Calculated properties

DFT-r2SCAN run on Ba3CaSr2Fe2O12 [#81] (remark: doubtful: the cell and its end members may not have kept one structure) finished: energy relative to the composition-weighted average of Ba2SrFeO6 and Ca2SrFeO6 in their I4/m forms = 24.59 meV/atom